Calculated properties

1. Ti2MoWCo6Pt6 (#121): MACE-MPA-0 (machine-learned potential) atomic volume 13.9 Å³/atom
2. ordered Hg$_{0.75}$Zn$_{0.25}$Se (No. 121): AM05 atomic volume 28.3 Å³/atom
3. HfNbN2 (Pbcm), (010) surface, 10.5 Å film: GGA-PBEsol E$_{surf}$ 2.32 J/m²
4. V$_3$Ti$_2$Si$_4$ (No. 14), (010)-oriented surface, 6.4 Å slab: DFT-LDA workfunction 4.08 eV